GGA-PBEsol run on NbWS2Se2, As_Se (next to 2 Nb and 1 W) in a sheet, under +1.6% of biaxial strain in its plane, 25% As finished: N(E) within ~0.4 eV of EF = 0.535 states/eV per atom
RPBE+D3 run on (111) Al3Ag surface (space group Pm-3m, No. 221), 4.7 Å film (remark: doubtful: it includes the strain energy of another functional's geometry) finished: E_surf = 0.96 J/m2